Simulation summary

## wurtzite BP (P63mc), -0.5% biaxial strain in the (0001) plane
GFN1-xTB (tight binding) results
hole conductivity effective mass (directional harmonic mean): 0.297 m_0
strain energy per atom: 0.810 meV/atom
average in-plane stress (σ$_{xx}$ + σ$_{yy}$)/2 (tensile > 0): -2.172 GPa

## Ba3CdSb2O9 (P-3m1)
SevenNet-0 (machine-learned potential) results
remark: without LO-TO splitting
highest optical phonon frequency at Γ: 708 cm-1